- K4SeSO6 [P3m1], -3% biaxial strain in the (0001) plane: r2SCAN+D3(BJ) (remark: without LO-TO splitting) maximum zone-center phonon frequency (no LO-TO splitting) 982 cm^-1
- monoclinic ZnSrBaTeO6 [Cm, monoclinic]: DFT-r2SCAN (remark: without LO-TO splitting) maximum zone-center phonon frequency (no LO-TO splitting) 724 cm^-1
- trigonal Zr2S3Te [P3m1, trigonal]: r2SCAN+D3(BJ) (remark: without LO-TO splitting) maximum zone-center phonon frequency (no LO-TO splitting) 332 cm^-1
- monoclinic Al3V2 [C2/m, monoclinic]: DFT-PBEsol (remark: without LO-TO splitting) maximum zone-center phonon frequency (no LO-TO splitting) 370 cm^-1
- Ti2NbAl5 [Pmmm]: PET-OMAD-S (machine-learned potential) (remark: without LO-TO splitting) maximum zone-center phonon frequency (no LO-TO splitting) 354 cm^-1
- cubic TaTlBa2O6 [Fm-3m, cubic]: DFT-r2SCAN (remark: without LO-TO splitting) maximum zone-center phonon frequency (no LO-TO splitting) 811 cm^-1
- TiSe [P-6m2]: DFT (LDA) (remark: without LO-TO splitting) maximum zone-center phonon frequency (no LO-TO splitting) 301 cm^-1
- monoclinic Sc2S3 (discandium trisulfide) [C2/m, monoclinic]: DFT-r2SCAN (remark: without LO-TO splitting) maximum zone-center phonon frequency (no LO-TO splitting) 356 cm^-1
- orthorhombic Pb4ZnSSe4 [Imm2, orthorhombic]: DFT-r2SCAN (remark: without LO-TO splitting) maximum zone-center phonon frequency (no LO-TO splitting) 203 cm^-1
- orthorhombic Mn7S3Te4 [Imm2, orthorhombic]: DFT-r2SCAN (remark: not the ground state; without LO-TO splitting) maximum zone-center phonon frequency (no LO-TO splitting) 300 cm^-1
- tetragonal Al5P2Sb3 [I-4m2, tetragonal]: PET-MAD-S 1.6 (machine-learned potential) (remark: without LO-TO splitting) maximum zone-center phonon frequency (no LO-TO splitting) 407 cm^-1
- Ruddlesden-Popper Ba2ZrO4 [I4/mmm], -4.5% biaxial strain in the (001) plane, other dimensions held: SevenNet-l3i5+D3(BJ) (machine-learned potential) (remark: without LO-TO splitting) maximum zone-center phonon frequency (no LO-TO splitting) 685 cm^-1
- tetragonal Mo4Ta [I4/m, tetragonal], +3.6% (001) biaxial strain, out-of-plane dimension fixed: DFT-r2SCAN (remark: without LO-TO splitting) maximum zone-center phonon frequency (no LO-TO splitting) 229 cm^-1
- monoclinic Al4InAs2Sb3 [Cm, monoclinic], +1% strain applied along the [010] axis: DFT-HSE06 (remark: without LO-TO splitting) maximum zone-center phonon frequency (no LO-TO splitting) 345 cm^-1
- trigonal SnHf2Se6 [P-3m1, trigonal], under biaxial strain of +1% in the (0001) plane: HSE06+D3 (remark: without LO-TO splitting) maximum zone-center phonon frequency (no LO-TO splitting) 268 cm^-1
- orthorhombic GeSi5 [Imm2, orthorhombic], at 6 GPa: DFT-r2SCAN (remark: without LO-TO splitting) maximum zone-center phonon frequency (no LO-TO splitting) 542 cm^-1